Computed values

| Formula | Symmetry | Case | Theory | Remark | Result | lab value |
|---|---|---|---|---|---|---|
| lanarkite (Pb$_2$SO$_5$) | - | - | hybrid DFT (HSE06) | doubtful: it includes the strain energy of another functional's geometry | formation energy per atom -1.47 eV/atom | formation enthalpy -1182 kJ/mol (298 K) |
| Ru3Pt4NiAl4 | Cm | Pb substituting for Pt (next to 3 Al and 5 Ru), 1 in 12 | DFT (PBEsol) | - | near-Fermi-level density of states (DOS, window half-width ≈ 0.4 eV) 0.754 states/eV per atom | - |
| In$_5$NAs$_4$ | #44 | Hg$_{In}$ (next to 2 N), 1 in 15 | r2SCAN+rVV10 | doubtful: it includes the strain energy of another functional's geometry | substitutional energy 1.53 eV | - |
| Sc3Ir2Ga4 | C2/m | - | DFT (PBEsol) | - | near-Fermi-level density of states (DOS, window half-width ≈ 0.2 eV) 0.499 states/eV per atom; arithmetic mean of the Voigt and Reuss shear moduli 57.49 GPa; E$_{VRH}$ 149.7 GPa; isotropic Poisson ratio (VRH) 0.302; longitudinal wave speed c$_L$ in a polycrystal 4.790 km/s; polycrystalline shear wave velocity 2.550 km/s | - |
| BeZn$_3$Te$_4$ | #121 | As$_{Te}$, 1 in 16 | hybrid DFT (HSE06) | doubtful: it includes the strain energy of another functional's geometry | substitutional energy 1.66 eV | - |
| Zr$_2$Rh$_2$InGa | #38 | - | DFT (r2SCAN) | - | cell parameter a 3.040 Å; b 4.511 Å; c 7.782 Å; crystal density 8.914 g/cm³; average nearest-neighbor distance 2.711 Å; average distance from Ga to its 3 nearest neighbors 2.599 Å | - |
| SnTe$_5$ | #10 | - | DFT (PBEsol) | - | compression modulus 45 GPa | - |
| CoPtNiSi3 | R3m | (11-20) surface, 3.7 Å film | hybrid DFT (HSE06) | - | calculated band gap 0.00 eV | - |
| ScZrPSe | R3m | - | DFT (PBEsol) | - | cell volume per atom 19.0 A^3/atom | - |
| Y3ZrRh4 | P4/mmm | Sr substituting for Y (14-fold site), 1 in 12 | mBEEF | doubtful: it includes the strain energy of another functional's geometry | substitutional energy 1.64 eV | - |
| CaAuBiSe$_3$ | #11 | - | PET-OMAD-S (machine-learned potential) | - | formation energy per atom -0.75 eV/atom | - |
| InCrO$_2$ | #166 | Hg$_{In}$, 1 in 7 | hybrid DFT (HSE06) | - | near-Fermi-level density of states (DOS, window half-width ≈ 0.4 eV) 0.089 states/eV per atom; spin polarisation of the electronic states near the Fermi level 56.44 %; total spin moment per cell 20.58 Bohr magnetons; maximum local spin moment 2.636 Bohr magnetons | - |